Compound, Symmetry, Method, Result, lab value
LiEuF3, R-3c, r²SCAN, maximum local magnetic moment 6.78 Bohr magnetons; Js 1.43 T; energy of the lowest non-ferromagnetic order relative to the ferromagnetic state 3 meV per magnetic atom, -
O5 Sr1 Yb4, "R-3m, rhombohedral", r²SCAN, D_calc 10.05 g cm⁻³; E_compound − E_competing phases 15 meV atom⁻¹; cohesive energy per atom 5.53 eV atom⁻¹, -
ThIr2P2, P3121, r²SCAN, ΔEf -1.0 eV atom⁻¹, -
LiCuNb2Se4, Pnnm, r2SCAN+rVV10, D_calc 6.74 g cm⁻³; E_compound − E_competing phases 83 meV atom⁻¹; cohesive energy per atom 4.70 eV atom⁻¹, -
Al1 Cr1 F6, "Fm-3m, cubic", GGA-PBE, bulk modulus B 116 GPa, -
Co4 Cs1 O7 Sr1, "R3, rhombohedral", r2SCAN+U, magnetic moment 0.1 μB per atom, -
K2NaAlAs2, Ibam, r2SCAN+rVV10, D_calc 2.89 g cm⁻³; E_compound − E_competing phases -64 meV atom⁻¹; cohesive energy per atom 2.87 eV atom⁻¹, "density 2.85 g/cm³ (orthorhombic, X-ray density)"
Cs1 Mo3 Se3, "P6_3/m, hexagonal", HSE, volume 26 Å3/atom, -